Computed values

DFT (LDA) predicts that Ni substituting for Fe in Fe2O3 (R-3c) (12.5% Ni) (remark: doubtful) has a lattice parameter a of 4.691 Å, a c-axis lattice parameter of 13.04 Å, a ⟨dNN⟩ (dopant site, 6-fold coordination) of 1.935 Å and a relative change in volume per atom of 0.450 %.